| formula | symmetry | functional | result |
|---|---|---|---|
| BeCd₃STe₃ | P3m1, No. 156 | GLLB-SC | directionally averaged hole effective mass (harmonic mean) 0.289 m0 |
| Sc4CuRu3 | Im-3m | DFT-PBEsol | bulk modulus K 143 GPa |